First-principles data

Task: estimate the ωB97M-V/SMD//B3LYP-D4 with no outer waters result for the neutral complex [Zr(C$_{2}$H$_{2}$O$_{3}$)(OH)$_{2}$(H$_{2}$O)$_{3}$] in water (distorted pentagonal bipyramidal, singlet, ligand bound by 1 alcohol O and 1 carboxyl O; ligand, in any protonation state: glycolate).
Answer: Wiberg bond order from Zr to the ligand's alcohol O 0.77, Zr–O(carboxyl) Wiberg bond index 0.44, WBI_min(Zr–OH) 0.75, largest Zr–hydroxide Wiberg bond order 0.84, lowest Zr–OH2 Wiberg bond index 0.26 and greatest Zr–O$_{w}$ Wiberg index among the water ligands 0.30